Calculated properties

ordered In0.5Ga0.5AlO3 (space group R3, No. 146) by LDA (VWN) (remark: doubtful: it includes the strain energy of another functional's geometry) → E_mix (ref. InAlO3 and GaAlO3, both R32) 3.984 meV/atom